Computed values

TPSSh run on AgC2N3 [Cmcm, #63] finished: computed minimum direct band gap = 4.127 eV
HSE12 run on ordered AlAs0.2Sb0.8 [I-4, #82] finished: computed minimum direct band gap = 2.476 eV
TM run on AlAs3Ga2 [Cmc21, #36] finished: computed minimum direct band gap = 1.181 eV
vdW-DF-C09 run on CdGeP2 chalcopyrite finished: computed minimum direct band gap = 0.692 eV [observed: band gap = 1.8 eV]